First-principles data

ScGe/c-BN(110) interface; r²SCAN with HSE06 band edges (remark: this method failed its lab check); Schottky barrier to the conduction band 2.70 eV; Schottky barrier to the valence band 3.08 eV
a-B0.7Mg0.3O1.35/GaN stack; r²SCAN with hybrid band edges (remark: a learned potential made the glass; this method failed a lab check: barrier for electrons); conduction band offset (B0.7Mg0.3O1.35 minus GaN) 3.995 eV
C49-TiSi2 on Si(001), with segregated H; r²SCAN with HSE06 band edges (remark: this method failed its lab check); Schottky barrier to the conduction band 0.53 eV; Schottky barrier to the valence band 0.58 eV
orthorhombic Rh2O3(100) with a tetragonal Hf3Te2(001) overlayer; r²SCAN+rVV10 with HSE06 band edges (remark: this method failed a lab check: a barrier's change between two metals on one substrate); Schottky barrier to the conduction band 1.48 eV; Schottky barrier to the valence band 1.08 eV
CuZn(110) on BaO(001) (rock salt structure); r²SCAN+rVV10 with HSE06 band edges; Schottky barrier to the conduction band 1.10 eV
tetragonal AgGaS2(101) with a tetragonal Nb3Si2(110) overlayer; r²SCAN+rVV10 with HSE06 band edges (remark: this method failed a lab check: a barrier's change between two metals on one substrate); Schottky barrier to the conduction band 0.86 eV; Schottky barrier to the valence band 1.41 eV
rhombohedral AlF3(11-20) with a cubic PrMg2(110) overlayer; r²SCAN+rVV10 with HSE06 band edges (remark: this method failed a lab check: a barrier's change between two metals on one substrate; 4f levels left out); Schottky barrier to the conduction band 2.08 eV; Schottky barrier to the valence band 8.67 eV
monolayer h-BN on Mg(10-10); r²SCAN+rVV10 with HSE06 band edges; Schottky barrier to the conduction band 2.178 eV; Schottky barrier to the valence band 3.443 eV
substitutional Pt on the Ti site at the Ti5Si3(10-11)/Si(001) interface, 1.69×10¹⁴ atoms/cm²; DFT-r2SCAN (remark: another sort of site lies lower; a nearly equal site gives another shift; an idealized interface; this method failed its lab check); Φ_Bn 0.40 eV; p-type Schottky barrier height 0.38 eV
Pt7Cu/AlGaAs2(001) interface; r²SCAN with HSE06 band edges (remark: this method failed its lab check); Schottky barrier to the conduction band 1.10 eV; Schottky barrier to the valence band 0.64 eV
rhombohedral Ag3AsS3(11-20) with a cubic PrH2(111) overlayer; r²SCAN+rVV10 with HSE06 band edges (remark: this method failed a lab check: a barrier's change between two metals on one substrate; 4f levels left out); Schottky barrier to the conduction band 0.79 eV; Schottky barrier to the valence band 0.98 eV
film of W(110) on orthorhombic perovskite-structured LaGaO3(120); r²SCAN+rVV10 with HSE06 band edges (remark: the interface didn't stay intact); Schottky barrier to the conduction band 1.83 eV
film of Mo(110) on fluorite-structured BaF2(110); r²SCAN+rVV10 with HSE06 band edges; Schottky barrier to the conduction band 2.70 eV
LaPt2/Ge(110) interface; r²SCAN with HSE06 band edges (remark: this method failed its lab check); Schottky barrier to the conduction band 0.51 eV; Schottky barrier to the valence band 0.14 eV
V3Si/Ga2AsSb(001) interface; r²SCAN with HSE06 band edges (remark: this method failed a lab check: a barrier's change between two contacts on one III–V crystal; this method failed a lab check: a barrier's change between two nitrides or other such compounds on Si or Ge); Schottky barrier to the conduction band 0.23 eV; Schottky barrier to the valence band 0.18 eV
ZrZn/GaN(000-1) interface; r²SCAN with HSE06 band edges (remark: this method failed its lab check); Schottky barrier to the conduction band 0.58 eV; Schottky barrier to the valence band 2.57 eV
Er/ZnSe(001) interface; r²SCAN with HSE06 band edges (remark: this method failed a lab check: a barrier's change between two contacts on one III–V crystal; this method failed a lab check: a barrier's change between two nitrides or other such compounds on Si or Ge; 4f levels left out); Schottky barrier to the conduction band 0.13 eV; Schottky barrier to the valence band 2.16 eV
Pt3Sn/H-terminated diamond(100) interface; r²SCAN with HSE06 band edges (remark: this method failed its lab check); Schottky barrier to the conduction band 4.74 eV; Schottky barrier to the valence band 0.56 eV
TiSi/Si(111) interface, with interfacial Sb; r²SCAN with HSE06 band edges (remark: this method failed its lab check); Schottky barrier to the conduction band 0.20 eV; Schottky barrier to the valence band 0.91 eV
monolayer WS2 on Ta(110); r²SCAN+rVV10 with HSE06 band edges (remark: this method failed a lab check: a barrier's change between two contacts, against spectra); Schottky barrier to the conduction band 0.828 eV; Schottky barrier to the valence band 1.239 eV
LaRh2/ZnO(0001) interface; r²SCAN with HSE06 band edges (remark: this method failed its lab check); Schottky barrier to the conduction band -0.28 eV; Schottky barrier to the valence band 2.78 eV
Y3Ge5/AlGaN2(10-10) interface; r²SCAN with HSE06 band edges (remark: this method failed its lab check); Schottky barrier to the conduction band 1.60 eV; Schottky barrier to the valence band 2.58 eV
film of Pd(111) on Si3N4(0001) (β-silicon nitride type); r²SCAN+rVV10 with HSE06 band edges; Schottky barrier to the conduction band 4.22 eV
ScGa/AlGaN2(10-10) interface; r²SCAN with HSE06 band edges (remark: this method failed its lab check); Schottky barrier to the conduction band 1.59 eV; Schottky barrier to the valence band 2.59 eV